Simulation summary

Calculations on an O atom (bonded to 3 Ga; to 3 Ga and 1 Zn without the defect; 3.71 Å from the defect) at an O vacancy holding two H (charge +2; as one H on metal and a hydroxyl; the missing O was bonded to 2 Ga and 1 Zn; nearest metals Ga at 1.8 Å, Zn at 1.9 Å, Ga at 2.4 Å, In at 2.8 Å and Zn at 3.6 Å) in amorphous InGaZnO4 (cooled at 270 K/ps) with r²SCAN (remark: such values missed their lab check; a learned potential made the glass; includes a lasting rearrangement of the glass; the sign means little, as η is near 1) yield a nuclear quadrupole coupling constant C_Q of ¹⁷O of -4.29 MHz and an asymmetry parameter η of the electric field gradient tensor of 0.93. With r2SCAN+rVV10, we obtain for an adatom of Au on free-standing monolayer 1T-HfS2 a favored charge state with the Fermi energy at the gap centre of 1 e.